At the r²SCAN+rVV10 level, Na/Nb co-doped BaTiO3 perovskite (4 Na replacing Ba and 4 Nb replacing Ti per 8 f.u.) (one special quasirandom structure, stress-free, monoclinic Cc) (remark: not checked against measurements) shows an average distance from Nb to its bonded neighbors of 1.972 Å, a smallest nearest-neighbor distance around Nb of 1.858 Å, an effective coordination number of Nb of 5.6, a largest deviation of Nb from its ideal lattice site of 0.18 Å and a largest deviation of O from its ideal lattice site of 0.06 Å.

At the DFT (r2SCAN) level, a self-supporting film (orientation (110), thickness 0.85 nm) of AuAl2 (No. 225) (4-layer slab at 300 K, current in the [1-10] direction, from site projections within atomic spheres) shows a fraction of the ballistic conductance carried by layer 1 from the top (Al/Au) of 27.6 % and a fraction of the ballistic conductance carried by layer 2 from the top (Al/Au) of 22.4 %.

According to DFT (r2SCAN), Mg at the Σ9 symmetric tilt grain boundary with [1-10] tilt axis and (114) habit plane in fcc Ir (1.25 nm² per solute atom) (remark: not checked against measurements; the parted cell's thin grains changed as it relaxed) has an E(solute at its as-cleaved free-surface site) − E(solute on a substitutional site in bulk Ir) of -0.72 eV.

At the binary-encounter-Bethe (BEB) theory on G0W0 levels//ωB97X-D3(BJ) level, gaseous RuCl3 (name: ruthenium trichloride) (remark: not checked against measurements) shows an electron-impact TICS at 10 eV of 0.00698 Å², an electron-impact TICS at 12 eV of 0.341 Å², an electron-impact TICS at 15 eV of 2.33 Å², an electron-impact TICS at 20 eV of 6.15 Å², an electron-impact TICS at 30 eV of 11.0 Å² and an electron-impact TICS at 50 eV of 14.7 Å².

At the r²SCAN-D4//ωB97X-D3(BJ) level, the gas-phase dissociative ionization e⁻ + W(CO)4(NCMe) → W(CO)3(NCMe) + CO⁺ + 2 e⁻ (NCMe: acetonitrile) (remark: not checked against measurements) shows a thermochemical threshold at 0 K of 15.86 eV.

According to r²SCAN+rVV10//rev-vdW-DF2, the reaction MoBr4* + Al* → MoBr3* + AlBr* on Mo(110) precovered with 14.3 Al per nm² (1.12 nm² cell) (remark: the same calculation in rev-vdW-DF2 missed its lab check on clean surfaces' barriers; the clean surface was searched harder than the layer) has a transition-state energy relative to that on the clean surface, both referenced to the gas phase of 3.26 eV.

At the hybrid DFT (HSE06) level, a C_N-Si_B pair in c-BN (charge +1, spin 1/2, about C3v symmetry, nucleus: N with 4 B at 1.56 to 1.58 Å, 2.43 Å from the atom with the most spin, mean of 3 alike) (remark: probably depends on the cell's size) shows a p contribution to the site's PAW-sphere spin magnetisation of 0.057 electrons.

According to DFT (PBEsol), a random distribution of Cu on the Al sublattice of Al (No. 225) (concentration of 5.8 per 100 host sites) has a minimum Cu–Cu nearest-neighbor distance of 2.84 Å, a shortest Cu–Al distance of 2.64 Å and a minimum Al–Al nearest-neighbor distance of 2.67 Å.

According to ωB97M-V//r²SCAN+rVV10, the reaction Al* + 3 F* + Hdmae(g) → Al vacancy + AlF2(dmae)(g) + HF(g) (dmae = 2-dimethylaminoethoxide) at a top Al atom (originally bonded to 6 F) on six-coordinate site of α-AlF3(01-12) (in-plane supercell area: 1.92 nm2) (remark: r2SCAN+rVV10 missed its lab check on which materials etch) has an overall reaction energy, normalized per atom removed of 4.63 eV.

According to DD-PBE0 on HSE06 geometries, a S_O-F_i pair in monoclinic HfO2 (charge 0, spin 1/2, on the O site with 3 Hf at a mean 2.08 Å, about C1 symmetry, nucleus: O with 4 Hf at 2.16 to 2.31 Å, 2.94 Å from the atom with the most spin) (remark: this charge is never the stable one) has a Fermi contact hyperfine coupling a_iso of ¹⁷O of -9.85 MHz, an anisotropic part b of the ¹⁷O hyperfine interaction (A∥ = a_iso + 2b) of -3.07 MHz and a net unpaired spin inside the atomic Voronoi polyhedron of 0.021 electrons.

According to HSE06 on r²SCAN geometries, a Ga atom (neighbours O at 1.86, 1.93, 1.94, 2.04 and 2.26 Å; H at 1.85 Å; nearest metal Zn at 2.84 Å; 1.85 Å from the defect) at an O vacancy holding one H (charge 0; as H on metal; the missing O was bonded to 2 Ga; nearest metals Ga at 1.7 Å, Ga at 2.1 Å, Ga at 2.7 Å, Zn at 2.8 Å and Zn at 3.1 Å) in amorphous In-Ga-Zn oxide (In:Ga:Zn = 1:4:1) (remark: not checked against measurements; a learned potential made the glass; it may ionize in a larger cell; this method's Ga and In couplings were 30 to 70% too small in two measured radicals; the isotropic part lacks core polarization; this form is never the stable one in HSE06) has a ⁶⁹Ga isotropic HFC constant of 299 MHz, a principal ⁶⁹Ga hyperfine coupling constant of smallest magnitude of 283 MHz, an intermediate-magnitude ⁶⁹Ga A-tensor principal component of 285 MHz and a principal ⁶⁹Ga HFCC (largest in magnitude) of 331 MHz.

According to HSE06-D3(BJ)//r²SCAN+rVV10 with a ωB97M-V cluster correction, the etch step (*O)3Si(NH2) + H2O(g) → (*O)3Si(OH) + NH3(g) (H2O replacing NH2) on α-cristobalite SiO2 (101) slab, NH2 coverage 4.9 nm⁻² (lateral cell size: 1.63 nm²) (remark: r2SCAN+rVV10 missed its lab check on barriers; the surface is metastable, as it has a lower form) has an activation energy E_a with respect to the adsorbed reactant state of 1.54 eV, an energy of the transition state with respect to the infinitely separated reactants of 1.01 eV and a backward activation energy E_a,b (adsorbed products as reference) of 1.60 eV.

According to DFT (r2SCAN), vacancy-assisted scandium migration in ZrN (No. 225) (substituting for Zr, as a complex with a vacant Zr site) has a Bader charge on Sc at the saddle point of 1.66 e, a transition-state scandium magnetic moment of 0 μB, a relaxation volume at the saddle point of 2.8 Å^3, a closest Sc-N contact in the saddle-point configuration of 2.14 Å and a closest Sc-Zr contact in the saddle-point configuration of 2.68 Å.

At the transition-state theory on r²SCAN+rVV10 level, a single Mg adatom on W(100) (remark: this method missed its lab check on barriers; the program warned about an electronic state; the slab's magnetism may be an artefact) shows an adatom hop rate per path along the second-easiest diffusion direction at 25 °C of 8.8 s⁻¹, an adatom hop rate per path along the second-easiest diffusion direction at 100 °C of 2200 s⁻¹, an adatom hop rate per path along the second-easiest diffusion direction at 250 °C of 1.2e+06 s⁻¹ and an adatom hop rate per path along the second-easiest diffusion direction at 400 °C of 3.8e+07 s⁻¹.

According to DFT (PBEsol), randomly placed F atoms on Ni sites in Ni2Al3 (P-3m1) (6.0 per 100 lattice sites, or 15% of the Ni sites) (remark: many defects may have changed form on relaxing) has a mass per unit volume of 4.49 g/cm³ and a relative volume difference from the pristine crystal with the same number of sites (uncertain by 0.5 percentage points or more) of 2.2 %.

At the DFT (PBEsol) level, the band of the Ga-O stretch of OH bonded to Ga and In (one mode per cell) at the reacting site after the step O-MoO2Cl* + H2O → O-MoO2(OH)* + HCl (earlier: MoO2Cl2 binds at O-H and loses Cl as HCl) on amorphous InGaZnO4 with 6.9 OH per nm² (1.2 nm² cell) (remark: not checked against measurements; one small patch, and a learned potential made the glass; the product may have lower forms) shows an IR intensity per cell from the dynamic dipole normal to the surface of 4.7 km/mol.

At the LC-ωPBE-D3(BJ)/SMD//B3LYP-D4 level, Si-N bond breaking by H2O in the water-solvated Si(CH3)2(NH2)-NHSiH3 cluster model of SiCN (3 additional explicit water molecules, pure water, associative mechanism) (remark: this method missed its lab check; no saddle was found, so a constrained structure stands in for it) shows a free energy of the Si–O bond-forming transition state TS1 relative to the isolated reactants at 25 °C of 81.7 kJ/mol.

According to ωB97M-V//ωB97X-D3(BJ), the gas-phase reaction CpRu(CO)2(C2H5) + CH3CH2OH → Ru(CH3CH2O)(C2H5)(CO)2 + C5H6 (remark: this method missed its lab check on activation energies; the saddle lies below the separated products) has an enthalpy barrier at 298 K with respect to the free reactants on the singlet potential energy surface of 131.8 kJ/mol.

According to hybrid DFT (HSE06), the Re_In defect in zinc-blende InSb (remark: a charge may not be stable; this method missed its lab check) has a highest stable defect charge state of 1 e and a lowest stable defect charge state of 0.00 e.

According to HSE06//r²SCAN+rVV10, hexagonal La2O3(0001) with 0.8 HF nm⁻² adsorbed on the initially clean surface (in-plane supercell area: 1.20 nm2) (remark: a rebuilt layer, which a real surface needn't reach) has a vacuum level shift relative to the unmodified surface, referenced to the electrostatic potential deep in the slab of -0.02 eV.

At the HSE06-D3//r²SCAN+rVV10 level, NH2 adsorbed on fluorinated monoclinic ZrO2(001), with 7.5 bridging F per nm² (coverage 0.93 per nm², intact) (remark: not checked against measurements) shows a binding energy to the surface (negative if bound) of -1.19 eV.

At the DFT (r2SCAN) level, an O atom (bonded to 1 In, 1 Ga and 2 Zn; 2.44 Å from the defect) at interstitial H (charge -1; as H on metal; nearest metals Ga at 1.7 Å, Zn at 2.2 Å, In at 2.2 Å, Zn at 2.8 Å and In at 3.1 Å) in amorphous In-Ga-Zn-O (In:Ga:Zn = 1:1:2) (remark: such values missed their lab check; a learned potential made the glass; usually not the lowest form at this charge) shows a C_Q(¹⁷O) of -1.79 MHz and an EFG asymmetry parameter η of 0.62.

According to DFT (r2SCAN), a Ga atom (with a share of the trapped electrons; neighbours O at 1.93, 1.99, 2.00 and 2.01 Å; nearest metal Ga at 2.54 Å; 2.54 Å from the defect) at interstitial H (charge -1; as a hydroxyl; nearest metals Ga at 2.4 Å, Ga at 2.5 Å, Ga at 2.7 Å, Ga at 2.7 Å and Ga at 2.8 Å) in amorphous Ga2O3 (a-Ga2O3) (remark: not checked against measurements; a learned potential made the glass; metals trap two of the electrons; without the cell's charged background, about 0.2 eV higher per unit of positive charge; with the core hole its sign may differ) has an initial-state Ga 1s core-level binding energy shift relative to the Ga average in the defect-free film of -0.07 eV and an initial-state Ga 1s core-level shift (CLS) from the same atom's binding energy in the pristine structure of -0.27 eV.

At the HSE06 on r²SCAN geometries level, an In atom (neighbours O at 2.06, 2.13 and 2.19 Å; nearest metal Ga at 3.12 Å; 2.06 Å from the defect) with the most spin in its sphere at an O vacancy (charge +1; the missing O was bonded to 1 In and 2 Ga; nearest metals In at 2.1 Å, Ga at 2.2 Å, Ga at 2.4 Å, Ga at 2.8 Å and Ga at 2.8 Å) in amorphous In-Ga oxide (In:Ga = 1:5) (remark: not checked against measurements; a learned potential made the glass; this method's Ga and In couplings were 30 to 70% too small in two measured radicals; the isotropic part lacks core polarization; this form is never the stable one in HSE06) shows an isotropic ¹¹⁵In HFCC of 6966 MHz, a principal value of A(¹¹⁵In) with the smallest magnitude of 6880 MHz, a principal ¹¹⁵In hyperfine coupling constant of intermediate magnitude of 6880 MHz and a largest-magnitude eigenvalue of the In-115 hyperfine matrix of 7138 MHz.

According to DD-r²SCAN, the O_i defect in rock-salt MgO (total spin moment of 1 μB in the +1 charge state and 0 μB in the 0 charge state) (remark: such barriers missed their lab check, and real ones can be far lower) has a Marcus hole-capture barrier, q = 0 of 0.00 eV.

At the ωB97X-D3(BJ) level, the transition state of the gas-phase protolysis BBr3 + HN(CH3)2 → BBr2N(CH3)2 + HBr (singlet path) shows a breaking boron–bromine bond distance of 3.00 Å, a Mayer bond order of the scissile boron–bromine bond of 0.25, a breaking hydrogen–nitrogen bond distance of 1.14 Å, a Mayer bond order of the scissile hydrogen–nitrogen bond of 0.58, a r_B–N (forming bond) of 1.51 Å and a BO_Mayer(B–N) of the forming bond of 1.01.

At the LAK on r²SCAN geometries level, an O atom (bonded to 4 In at 2.05 to 2.28 Å) in amorphous In-Ga-Zn-O (In:Ga:Zn = 10:1:1) (undefected host, quenched structure no. 7) (remark: such values missed their lab check; a learned potential made the glass) shows a C_Q(¹⁷O) of -2.99 MHz.

According to rev-vdW-DF2//r²SCAN+rVV10, the ligand transfer F* + SiHCl(CH3)2 → Cl* + SiHF(CH3)2, which hands Cl to a top Li atom (originally bonded to 5 F) on LiF(100) (1.18 nm² cell) (remark: not checked against measurements; the product has a lower form) has an overall reaction energy, separated reactants to separated products of 1.47 eV and a desorption energy of the gaseous reaction product of 0.93 eV.

At the RPBE//rev-vdW-DF2 level, SiCl4 adsorbed on a silicon-terminated CoSi2(111) slab precovered with 9.0 chlorine atoms per nm² (periodic surface cell of 1.12 square nanometres) (remark: the same calculation in rev-vdW-DF2 missed its lab check on clean surfaces; the surface itself rearranges; may include a further rebuilding of the surface) shows a ΔE_ads (negative for stable adsorption) of 0.19 eV and an adsorption energy relative to that on the clean surface (positive = destabilized) of -0.03 eV.

According to RPBE, Mo interfacial diffusion along the coincidence boundary between Rh(111) and 3C-SiC(111) terminated by Si (commensurate 4:3 interface supercell, rotated 30°, SiC strained 0.7%/0.7%) (remark: the same calculation in r2SCAN missed its lab check; an idealized interface) has an E_seg relative to the most stable bulk Rh site (negative = bound) of -0.08 eV.

At the DFT (r2SCAN) level, Mn on Al's site in InAlP2 (P-4m2) shows a nearest-neighbor Mn-P distance (charge state +1) of 2.34 Å, a manganese displacement from the lattice site in the +1 charge state of 0.08 Å, a nearest-neighbor Mn-P distance (charge state 0) of 2.38 Å, a manganese displacement from the lattice site in the 0 charge state of 0.02 Å, a nearest-neighbor Mn-P distance (charge state -1) of 2.43 Å and a manganese displacement from the lattice site in the -1 charge state of 0.01 Å.

At the LAK on r²SCAN geometries level, an In atom (bonded to 5 O at 2.07 to 2.35 Å) in amorphous In-Zn oxide (In:Zn = 1:2) (defect-free, quenched sample 4) (remark: such values missed their lab check, which had only other elements; a learned potential made the glass) shows a C_Q (e²qQ/h) of ¹¹⁵In of 223 MHz.